Calculated properties

With r2SCAN meta-GGA, we obtain for CuMnLa2Si4 (space group Amm2) a ΔHf of -0.61 eV/atom.